Simulation summary

We ran PET-OMAD-S (machine-learned potential) on tetragonal ordered Sn0.1Ge0.3Si0.6 (I-4m2, no. 119) and found that its frequency of the lowest Γ-point optical mode (negative values denote imaginary frequencies) is 57.97 cm^-1. When hexagonal Hf2AlO (hafnium aluminum oxide) (P63/mmc, no. 194) is calculated with DFT-HSE06, the frequency of the lowest Γ-point optical mode (negative values denote imaginary frequencies) is 65.61 cm^-1. When rhombohedral BaGa2In2O7 (barium gallium indium oxide) (R32, no. 155) is calculated with SevenNet-l3i5 (machine-learned potential), the frequency of the lowest Γ-point optical mode (negative values denote imaginary frequencies) is -78.26 cm^-1. We ran PET-OMat-S (machine-learned potential) on trigonal Hf3NbC2Si2 (P3m1, no. 156) and found that its frequency of the lowest Γ-point optical mode (negative values denote imaginary frequencies) is 68.11 cm^-1. We ran vdW-DF2 on triclinic C28H14Cl2N4 (P-1, no. 2) (ε_biax = +2.25% in the (001) plane) and found that its frequency of the lowest Γ-point optical mode (negative values denote imaginary frequencies) is 46.51 cm^-1. When tetragonal ScSnN2 (scandium tin nitride) (P4/mmm, no. 123) is calculated with PET-OMAD-S (machine-learned potential), the frequency of the lowest Γ-point optical mode (negative values denote imaginary frequencies) is 153.2 cm^-1. Measurements on unstrained Y2Si2O7 (phase not stated) find a refractive index of 1.731 (at 589 nm, least principal value). We ran DFT-PBEsol on α-yttrium disilicate (uniaxial strain ε = -1% along [001]) and found that its frequency of the lowest Γ-point optical mode (negative values denote imaginary frequencies) is 51.89 cm^-1, its average high-frequency dielectric constant is 3.563 and its isotropically averaged refractive index n(λ → ∞) is 1.888. We ran DFT-PBEsol on cubic V-Cu compound VCu3 (Pm-3m, no. 221) and found that its frequency of the lowest Γ-point optical mode (negative values denote imaginary frequencies) is 165.8 cm^-1. When Ag2P2O7 (C2/m) is calculated with MACE-MPA-0 (machine-learned potential), the frequency of the lowest Γ-point optical mode (negative values denote imaginary frequencies) is 19.10 cm^-1. When triclinic C9H6FeO8 (P-1, no. 2) is calculated with PET-MAD-S 1.6+D3(BJ) (machine-learned potential), the frequency of the lowest Γ-point optical mode (negative values denote imaginary frequencies) is 38.96 cm^-1. We ran SevenNet-l3i5 (machine-learned potential) on monoclinic In2BNP2 (Cm, no. 8) and found that its frequency of the lowest Γ-point optical mode (negative values denote imaginary frequencies) is 68.48 cm^-1. We ran SevenNet-0 (machine-learned potential) on CoRu2Cu (P4/mmm) and found that its frequency of the lowest Γ-point optical mode (negative values denote imaginary frequencies) is 55.79 cm^-1.